Crystal & Space group & Case & Method & Remark & Result \\
\hline
O2 adsorbed on the clean GaN(10-10) surface & - & not dissociated, surface concentration 1.01E14 cm-2 & r²SCAN+rVV10 & not checked against measurements & adsorption energy, defined as E(adsorbate/surface) − E(surface) − E(free adsorbate) -0.68 eV \\
non-crystalline InGaZnO4 & - & O atom (bonded to 2 In and 1 Ga; 3.14 Å from the defect) at an O vacancy holding two H (charge 0; as two H on metals; the missing O was bonded to 1 In, 1 Ga and 1 Zn; nearest metals Ga at 1.9 Å, Zn at 2.3 Å, In at 2.5 Å, Ga at 2.8 Å and Ga at 3.1 Å) & DFT-r2SCAN & such values missed their lab check; a learned potential made the glass; includes a lasting rearrangement of the glass & ¹⁷O quadrupole coupling C_Q (eQV_zz/h) 5.77 MHz; asymmetry parameter of the nuclear quadrupole interaction 0.32 \\
gas-phase dissociative electron attachment e⁻ + Mo(NtBu)2H2 → Mo(NtBu)H2⁻ + NtBu & - & - & PBE0-D3(BJ)//ωB97X-D3(BJ) & not checked against measurements; the double hybrid and the other functionals disagree & 0 K thermochemical threshold energy 3.88 eV \\
a-SiO2 with an OH site density of 4.1 sites/nm² & - & reaction O-H* + MoCl5 → O-MoCl4* + HCl at a full inhibitor layer of CF3COOH (bound by CF3COOH + OH* → C2O2F3* + H2O; 3.4 per nm²), surface cell area 1.45 nm² & optB88-vdW//r²SCAN+rVV10 & not checked against measurements; one patch of a glass that a learned potential made; the slab has a lower form & ΔEr for non-interacting reactants going to non-interacting products 0.57 eV \\
ordered Sc0.125Al0.875N & Cm, No. 8 & As_{i}, alloy with ordered site occupancies, growth conditions best suited to forming the defect, μ_As − μ_As(elemental) = 0 eV & r²SCAN with HSE06 band edges & a lower state may be missing; not checked against measurements & E_f(q = +2, EF = E_VBM) 3.25 eV; E_f(q = +1, EF = E_VBM) 4.83 eV; E_f(q = 0, EF = E_VBM) 7.20 eV; E_f(q = -1, EF = E_VBM) 10.84 eV; formation energy with the Fermi level at midgap 7.20 eV \\
CH3NCCH2 on Si-terminated MnP-type RhSi(011), axes b < a < c & - & - & rev-vdW-DF2 & this method missed its lab check & energy of adsorption (negative = exothermic) -2.26 eV; energy of formation from CH4(g), NH3(g) and H2(g) 2.85 eV \\
rock-salt MgO with 1 Sr for Mg in 16 formula units & - & stress-free, space group Im-3m & HSE06 on r²SCAN+rVV10 geometries & not checked against measurements & computed bandgap 6.2 eV \\
amorphous In-Zn mixed oxide with a molar In-to-Zn ratio of 2:1 & - & In atom (neighbours O at 2.02, 2.06, 2.07 and 2.09 Å; nearest metal Zn at 3.16 Å; 2.63 Å from the defect) at an O vacancy (charge +1; the missing O was bonded to 2 In and 2 Zn; nearest metals In at 1.8 Å, Zn at 2.3 Å, Zn at 2.6 Å, In at 2.6 Å and Zn at 3.3 Å) & HSE06 on r²SCAN geometries & a learned potential made the glass; it may ionize in a larger cell; this form is never the stable one in HSE06 & s-orbital spin population in the atom's PAW sphere -0.001 electrons; α minus β p-electron population in the atom's PAW sphere -0.002 electrons; l = 2 spin population in the atom's PAW augmentation sphere 0.000 electrons \\
β-Si3N4(0001) (NH2: 6.0 nm⁻², NH: 6.0 nm⁻²) & - & band of the wag of NH2 bonded to two Si (one mode per cell) at the reacting site after the step N-MoF5* + N2H4 → N-MoF4(NHNH2)* + HF (earlier: MoF6 binds at N-H and loses F as HF; one surface proton had also moved), 1.5 nm² surface cell & DFT-PBEsol & not checked against measurements; the product may have lower forms; rough, from few k-points & per-cell infrared absorption intensity summed over x and y in the surface plane 260 km/mol \\
c-diindium trioxide & - & Ni_{In}, In site with 6 O ligands, mean bond length 2.18 Å, net spin moment 1 μB when the charge is 0 and 2 μB when it is -1 & r²SCAN + one-dimensional multiphonon theory with HSE06 coupling & such values missed their lab check badly, and real capture can be far faster & direct multiphonon electron capture cross-section at 300 K, charge state 0 2.7e-17 cm² \\
polar orthorhombic (Pca21) HfO2 with Si on 6.25% of the cation sites & - & (111) film at 0% biaxial strain, one quasi-random Hf30Si2O64 cell, uniform polarization reversal with the polar and spacer layers swapping roles & DFT-r2SCAN & the same calculation in r2SCAN+rVV10 missed its lab check; another path to the same state is lower; real films switch at far lower fields & forward intrinsic coercive field (maximum-slope estimate from the switching path) 5.7 MV/cm; Ec (intrinsic, max. path slope, backward) 5.7 MV/cm \\
gas-phase reaction CH3CH2CH2CH2CH3 → CH3CH2CH2 + C2H5 & - & - & ωB97M(2)//PBE0-D3(BJ) & - & ΔH_rxn at 298 K 374.9 kJ mol⁻¹ \\